First-principles data

Formula; System; Method; Remark; log10 of the uptake rate on oxidised Ru over that on SiOCH at 150 °C
disordered RuO2 layer on Ru(0001), with 3.8 OH per nm² (a model of ruthenium's native oxide) versus methylated amorphous SiO2 (a model of SiOCH), with 2.8 Si-CH3 and 1.4 OH per nm²; "initial uptake of tricarbonyl(trimethylenemethane)ruthenium after the inhibitor bis(dimethylamino)dimethylsilane (100 Pa; a layer with a one-molecule gap in each cell wherever it stays, which leaves SiOCH with none), precursor partial pressure 10 Pa"; transition-state theory on r2SCAN+rVV10 (no better than guessing on published processes); "this method missed its lab check on sticking probabilities; first steps on ideal surfaces, not a film's selectivity; one patch of a glass that a learned potential made; the slab may have a lower form; this approach missed its lab check on selectivity; uptake on SiOCH may be too low; uptake on oxidised Ru is rough"; 4.7